Computed values

formula	space group	case	method	transition level ε(+1/0) measured from the VBM [eV]	transition level ε(+1/0) measured down from the CBM [eV]	transition level ε(0/−1) measured from the VBM [eV]	transition level ε(0/−1) measured down from the CBM [eV]
Al₂Se₃ (aluminum selenide)	Cc, monoclinic	Ti on the Al site (Ti_{Al}), 4a (0, 0.07, 0)	r²SCAN with HSE06 band edges	0.78	2.11	2.17	0.72